r2SCAN+rVV10 with HSE06 band edges gives R-3m CaCN2(11-20) on Fm-3m Rb2O(111), fit 2 a hole barrier from CaCN2 into Rb2O of -0.490 eV and an electron barrier from Rb2O into CaCN2 of 1.62 eV. HSE06 + spin-orbit coupling gives the InxGa1−xP (x = 0.5)–GaAs heterointerface on a (001) AlP0.75Sb0.25 substrate an electron barrier from In0.5Ga0.5P into GaAs of -0.169 eV, a hole barrier from In0.5Ga0.5P into GaAs of -0.463 eV, a calculated energy gap of In0.5Ga0.5P of 1.95 eV and a calculated energy gap of GaAs of 1.32 eV. In experiments on the interface of Ga0.5In0.5P with GaAs, the valence band offset is 262 meV (GaAs's edge is the higher, film, lattice-matched, from band gap difference of 483 meV minus measured conduction band offset, infrared intersubband absorption). In experiments on the interface of GaAs with Ga0.5In0.5P, the conduction band offset is 108 meV, or 0.108 eV (Ga0.5In0.5P's edge is the higher, composition x about 0.5, internal photoemission). r²SCAN gives an Y contact on SiGe (100) an interface energy of -2.07 J/m2. r2SCAN+rVV10 with HSE06 band edges gives monolayer MoSi2N4 on TiTe2 (remark: this method failed a lab check: a barrier's change between two contacts, against spectra) a barrier height ΦBn of 1.37 eV and a barrier height ΦBp of 1.01 eV. r²SCAN predicts that ZrTiC (space group C2/m, #12) has a density ρ of 5.49 g/cm^3, an energy above the lowest-energy combination of other phases of 49 meV/atom, a crystal binding energy relative to isolated atoms of 6.70 eV atom⁻¹ and a DOS at EF of 0.64 per eV per atom. r²SCAN predicts that KBa3N (space group P63/mmc) has a formation energy from the elements of -0.3 eV atom⁻¹. r2SCAN+rVV10 with HSE06 band edges gives cubic GaP (111)B grown on trigonal SnSe2 (0001) a hole barrier from GaP into SnSe2 of 0.867 eV and an electron barrier from SnSe2 into GaP of 1.81 eV. r2SCAN+rVV10 predicts that cubic LaMg3 (100) on hexagonal Mg (10-10) has a work of separation (WoS) of 1.55 J/m2, a minimum distance across the interface d_min of 2.88 Å and an interfacial contact potential of -0.446 eV. r2SCAN+rVV10 gives tetragonal MgSb2O6 (100) on tetragonal BaTiO3 (100), lattice match 2 a work of separation (WoS) of 1.32 J/m2, a minimum distance across the interface d_min of 1.91 Å and a potential step due to the interface dipole of 1.15 eV. r2SCAN+rVV10 gives hexagonal InGaO3 (0001) on cubic CaO (100), lattice match 2 a work of separation (WoS) of 1.07 J/m2, a minimum distance across the interface d_min of 1.88 Å and a potential step due to the interface dipole of 0.887 eV. r2SCAN+rVV10 with HSE06 band edges gives trigonal Ho2O2Se (01-11) grown on tetragonal BaSe3 (001) (remark: 4f levels left out) a hole barrier from Ho2O2Se into BaSe3 of 0.802 eV and an electron barrier from BaSe3 into Ho2O2Se of 1.91 eV. r2SCAN+rVV10 predicts that R-3m As(0001) on C2/m AlNbO4(20-1) (remark: this method failed a lab check: work of separation) has a work of separation (WoS) of 0.236 J/m2. r2SCAN+rVV10 gives cubic Cu (111) on trigonal Cs2PtC2 (10-10), lattice match 2 a minimum distance across the interface d_min of 3.46 Å and a potential step due to the interface dipole of 3.23 eV. r2SCAN+rVV10 gives hexagonal InGaO3 (0001) on rhombohedral ZnSnF6 (01-12) a work of separation (WoS) of 0.887 J/m2, a minimum distance across the interface d_min of 1.98 Å and a potential step due to the interface dipole of -1.69 eV. r2SCAN+rVV10 gives orthorhombic Ag2SO4 (011) on cubic SiGe (110) a work of separation (WoS) of 1.51 J/m2, a minimum distance across the interface d_min of 1.77 Å and a potential step due to the interface dipole of -1.22 eV. r2SCAN+rVV10 with HSE06 band edges gives tetragonal SnF4 (001) grown on cubic SrZrO3 (100) a hole barrier from SnF4 into SrZrO3 of -4.46 eV and an electron barrier from SrZrO3 into SnF4 of -3.77 eV.